First-principles data

Compound & Space group & Case & Theory & Remark & Result \\
\hline
HfZrO4 & Pc & Ta on Hf's site next to interstitial O, an ordered alloy, in its lowest form at each charge & HSE06 & not checked against measurements & ε(+1/-1) − E_VBM at ΔV/V = -1.5% (hydrostatic) 2.130 eV; ε(+1/-1) − E_VBM at ΔV/V = +1.5% (hydrostatic) 2.153 eV; (+1/-1) charge transition level above the VBM at +2% biaxial strain in the (001) plane 2.162 eV; Fermi level above EV at which the stable charge state changes between +1 and -1, at -1% strain under uniaxial stress along [100] 2.099 eV; Fermi level above EV at which the stable charge state changes between +1 and -1, at +1% strain under uniaxial stress along [100] 2.175 eV \\
dissociation of adsorbed SiH2Cl2 into adsorbed SiHCl2 and H on the F-covered, Si-terminated NbSi2(10-12) surface (16.3 F nm⁻²) & - & 1.53 nm² surface supercell & harmonic transition-state theory on optB88-vdW//rev-vdW-DF2 & the same calculation in rev-vdW-DF2 missed its lab check on clean surfaces' barriers; the layer has a lower arrangement that the search missed; the surface itself rearranges; counts from the reactant's rearranged layer; may include a further rebuilding of the surface; no saddle, and the path may rise further & log10(reaction probability per collision from the gas) at 300 °C, site blocking by the layer ignored -10.8 \\
baddeleyite (zirconia) & - & interstitial N (N_i), overall spin moment 1 μB when the defect charge is +4, 0 μB when it is +3, metastable arrangement when it is +4 & HISS & one charge is never the lowest (negative U); such values missed their lab check & vertical emission energy for radiative capture of an electron by the defect in charge state +4 4.18 eV \\
organosilicate glass (SiCOH) with one methyl group to three Si (modelled as Si30C10O55H30) & - & reaction Si-O + H2S → Si-SH + H-O of one molecule with one Si-O bond, at one 1.63 Å bond picked for a low transition state, with the attacked Si bonded to 4 O, and the leaving O to 2 Si at an angle of 126° to the bond & r²SCAN+rVV10 & the glass is a bond-switching model & ZPE correction to the energy of the unreacted molecule next to the bond (relative to the free gas and bare glass) 0.04 eV; ZPE of the transition state minus that of the free gas and the empty glass -0.01 eV; zero-point energy correction to the reaction energy (relative to the free gas and the empty glass) 0.15 eV \\